Simulation summary

fluorite-type SiO2 in Fm-3m; PBE+D3(BJ) (remark: doubtful: it includes the strain energy of another functional's geometry); energy relative to the C2/c structure 1107 meV/atom